* H2O adsorbed on Mo(321): RPBE//rev-vdW-DF2 (remark: the same calculation in rev-vdW-DF2 missed its lab check) adsorbate binding energy (negative = attractive) -0.47 eV
* surface decomposition of SiBrI* to SiI* + Br* on the Si termination of NbSi₂(101̄2): rev-vdW-DF2 (remark: not checked against measurements; a pose with a barely broken bond is lower) reaction energy at infinite separation of the adsorbed species -0.92 eV
* hydroxylated monoclinic HfO2(-111), with 2.3 terminal OH and 2.3 bridging OH per nm², C atom (bonded to 3 H and C) of intact adsorbed EtI, coverage 0.76 per nm²: r2SCAN+rVV10 carbon–hydrogen bond length 1.09 Å, C–C bond length 1.50 Å, height relative to the topmost heavy atom of the surface before adsorption 1.9 Å
* α-quartz O₂Si (P3₂21, #154), (F_O + F_O) complex, charge -1, spin 1/2, about C1 symmetry, nucleus: O with 2 Si at 1.60 to 1.61 Å, 3.31 Å from the atom with the most spin: r2SCAN on HSE06 geometries (remark: this charge is never the stable one) ¹⁷O NQCC -5.50 MHz, spin density integrated over the atom's Voronoi cell 0.040 electrons
* bare Ru(0001), reaction MoCl5 → MoCl5* (between the inhibitors) at a full inhibitor layer of acetylacetone (enol) (bound by Hacac → C5H7O2* + ½ H2; 2.5 per nm²), 1.57 nm² cell, gas at 10 Pa: transition-state theory on rev-vdW-DF2//r2SCAN+rVV10 (remark: not checked against measurements; from a constrained structure, not a true saddle; its electronic state is in doubt; the adsorbed precursor is ionized, so this holds only at about one per cell; the inhibitors move aside, over an unknown barrier; the top may be a constrained point on the way into the layer; with estimated vibrations) lg(r_net / s⁻¹) per site, competing pathways excluded, T = 250 °C 4.1, lg(r_net / s⁻¹) per site, competing pathways excluded, T = 400 °C 3.9, lg(r_net / s⁻¹) per site, competing pathways excluded, T = 550 °C 3.3
* amorphous InGaZnO₄ with a low mass density of 4.75 g cm⁻³, In atom (bonded to 5 O; 3.52 Å from the defect) at an O vacancy (charge 0; the missing O was bonded to 2 In and 1 Ga; nearest metals In at 1.5 Å, Ga at 1.9 Å, Zn at 3.0 Å, In at 3.1 Å and Ga at 3.4 Å): r2SCAN (remark: such values missed their lab check, which had only other elements; a learned potential made the glass; includes a lasting rearrangement of the glass) C_Q(¹¹⁵In) -258 MHz, electric field gradient asymmetry parameter 0.86
* aqueous conversion of [Sn(C6H4O2)(H2O)2] (distorted seesaw, singlet, ligand bound by 2 phenolic O) to [Sn(C6H4O2)(H2O)] (trigonal pyramidal, singlet, ligand bound by 2 phenolic O), balanced by liquid water; ligand, in any protonation state: catecholate: LC-ωPBE-D3(BJ)/SMD//B3LYP-D4 with no outer waters (remark: not checked against measurements) standard free energy change ΔG° at 25 °C -7.4 kJ/mol
* gas-phase dissociation TiCp(OH)2 → TiCp(OH) + OH: PBE0-D3(BJ)//ωB97X-D3(BJ) (remark: not checked against measurements) BDE(0 K) 4.74 eV
* interstitial C solute at the θ-CuAl₂ symmetric tilt grain boundary with boundary plane (101) and tilt axis [010], 1.08 solute atoms/nm²: RPBE (remark: not checked against measurements; a lower structure of the clean boundary exists) energy of segregation from the same kind of site in bulk CuAl₂ to the most stable site (negative if bound) -0.62 eV
* amorphous phase of In-Ga-Zn-O with 1:1:2 cation stoichiometry, Ga atom (bonded to 4 O; 3.69 Å from the defect) at an O vacancy (charge 0; the missing O was bonded to 2 Ga and 1 Zn; nearest metals Ga at 1.5 Å, Ga at 1.8 Å, Ga at 3.2 Å, Zn at 3.3 Å and Zn at 3.4 Å): HSE06 on r2SCAN geometries (remark: such values missed their lab check; a learned potential made the glass; includes a lasting rearrangement of the glass) ⁷¹Ga quadrupole coupling C_Q (eQV_zz/h) 12.6 MHz
* β-Si₃N₄(0001) with NH₂ and NH coverages of 6.0 and 6.0 nm⁻², band of the C-H stretch of CH3 bonded to N (the 3rd highest in wavenumber of 4 such; one mode per cell) at the reacting site after the step N-H* + Hf(NEtMe)4 → N-Hf(NEtMe)3* + HNEtMe, A_cell = 1.5 nm²: PBEsol (remark: not checked against measurements; the product may have lower forms) infrared intensity per cell for polarization perpendicular to the surface 36 km/mol
* amorphous Al2O3 with 7.2 OH per nm², reaction Mo(MeCp)(CO)2(NO) → Mo(MeCp)(CO)(NO)* + CO (Mo(MeCp)(CO)2(NO) = dicarbonyl(methylcyclopentadienyl)(nitrosyl)molybdenum) at a full inhibitor layer of bis(dimethylamino)dimethylsilane (bound by SiMe2(NMe2)2 + H* → SiC4H12N* + C2H7N; 1.8 per nm²), 1.11 nm² cell: ωB97M-V//r2SCAN+rVV10 (remark: not checked against measurements; one patch of a glass that a learned potential made; the slab has a lower form) reaction energy to the adsorbed products, relative to the separated reactants 0.14 eV, E(separated products) − E(separated reactants) 0.32 eV